Calculations on ordered In0.5Ga0.5Te (R-3m) with RPBE yield a mean atomic volume of 30.1 Å³ per atom.